At the DFT-PBEsol level, BiCuOTe (P4/nmm) (+1.5% uniaxial strain along [100]) shows a DOS within ~0.2 eV of EF of 0.098 states/eV per atom, an energy difference ΔE with respect to the unstrained lattice of 1.214 meV atom⁻¹ and a uniaxial stress (+ tensile, − compressive) of 1.400 GPa.
According to DFT-PBEsol, Zn3AuSc4 (P4/mmm) has a DOS within ~0.2 eV of EF of 0.731 states/eV per atom, an arithmetic mean of the Voigt and Reuss shear moduli of 49.64 GPa, a Young's modulus (Voigt–Reuss–Hill average) of 126.2 GPa, a C11 of 175.5 GPa, a C12 of 28.77 GPa and a C13 of 72.06 GPa.
According to DFT-HSE06, NbW2Sb (P42/mmc) (on the lattice of Ta2NbSb) has a DOS within ~0.2 eV of EF of 0.480 states/eV per atom.
According to MS1, GaBaSr2 (P4mm) has a DOS within ~0.2 eV of EF of 0.701 states/eV per atom and a mean magnitude of the group velocity on the Fermi surface of 3.351 10⁵ m/s.
At the LDA (VWN) level, TaBS (R-3m) (on the lattice of TaBSe) shows a DOS within ~0.2 eV of EF of 0.161 states/eV per atom.
At the DFT-r2SCAN level, WCs2OCl5 (I4mm) shows a DOS within ~0.2 eV of EF of 0.495 states/eV per atom.
According to r²SCAN+D3(BJ), ZrTe2 (R-3m) has a DOS within ~0.2 eV of EF of 0.213 states/eV per atom and a mean magnitude of the group velocity on the Fermi surface of 4.290 10⁵ m/s.
According to HSE12, Mn2FeIn (F-43m) (remark: not the ground state) has a DOS within ~0.2 eV of EF of 0.271 states/eV per atom, a spin polarisation of the electronic states near the Fermi level of -34.52 % and a largest single-site spin moment (m_max) of 4.509 Bohr magnetons.
According to DFT (LDA), TiNi5Al4 (P4/mmm) (on the lattice of ScNi5Al4) has a DOS within ~0.2 eV of EF of 0.693 states/eV per atom.
At the DFT-HSE06 level, GaMn2C MAX phase shows a DOS within ~0.2 eV of EF of 0.275 states/eV per atom, a spin polarisation of the electronic states near the Fermi level of 8.48 %, an arithmetic mean of the Voigt and Reuss shear moduli of 90.79 GPa, a Young's modulus (Voigt–Reuss–Hill average) of 201.6 GPa, a C11 of 211.4 GPa and a C12 of 26.34 GPa.
According to HISS, Au2Ti (I4/mmm) has a DOS within ~0.2 eV of EF of 0.237 states/eV per atom, a spin polarisation of the electronic states near the Fermi level of 1.21 % and a largest single-site spin moment (m_max) of 0.956 Bohr magnetons.
At the SG4 level, TiPtCu4 (F-43m) (+4.5% shear strain between [110] and [001]) shows a DOS within ~0.2 eV of EF of 0.379 states/eV per atom, an energy difference ΔE with respect to the unstrained lattice of 5.811 meV atom⁻¹ and a stress in shear of 3.466 GPa.
At the rSCAN level, Al3Ni2Rh (P4/mmm) shows a DOS within ~0.2 eV of EF of 0.373 states/eV per atom.
At the DFT (LDA) level, AlCu2Mo (P2/m) (on the lattice of TiCu2Al) shows a DOS within ~0.2 eV of EF of 0.536 states/eV per atom.
At the DFT-HSE06 level, TiZrSi (P4/nmm) shows a DOS within ~0.2 eV of EF of 0.665 states/eV per atom.
At the BEEF-vdW level, SnAu4Pd (C2/m) (+2.25% biaxial strain in the (010) plane) shows a DOS within ~0.2 eV of EF of 0.365 states/eV per atom.
According to DFT-r2SCAN, IrNi3Ta2 (R-3m) (remark: doubtful: the average over energy may be far from the value at the Fermi level itself, and can even change the other way) has a DOS within ~0.2 eV of EF of 1.030 states/eV per atom.
At the vdW-DF-cx level, CuPdSc2 (P4/mmm) shows a DOS within ~0.2 eV of EF of 0.777 states/eV per atom and a mean magnitude of the group velocity on the Fermi surface of 4.678 10⁵ m/s.
According to DFT (LDA), Al2AuY (Cmcm) has a DOS within ~0.2 eV of EF of 0.346 states/eV per atom.
At the r²SCAN+SOC level, AlAg2Na2 (Immm) shows a DOS within ~0.2 eV of EF of 0.394 states/eV per atom.
According to AM05, CoAu (P4/nmm) has a DOS within ~0.2 eV of EF of 0.810 states/eV per atom, a mean magnitude of the group velocity on the Fermi surface of 3.355 10⁵ m/s, a spin polarisation of the electronic states near the Fermi level of -62.64 % and a largest single-site spin moment (m_max) of 1.661 Bohr magnetons.
According to DFT-PBEsol, ScPt2Zn (I4/mmm) has a DOS within ~0.2 eV of EF of 0.286 states/eV per atom, a mean magnitude of the group velocity on the Fermi surface of 7.484 10⁵ m/s, an arithmetic mean of the Voigt and Reuss shear moduli of 70.63 GPa, a Young's modulus (Voigt–Reuss–Hill average) of 187.2 GPa, a C11 of 231.9 GPa and a C12 of 153.8 GPa.
At the optB88-vdW level, IrSi2 (Pnnm) shows a DOS within ~0.2 eV of EF of 0.351 states/eV per atom.
According to optPBE-vdW, AlGa2P2As (P-3m1) (at 1.5 GPa) has a DOS within ~0.2 eV of EF of 0.444 states/eV per atom.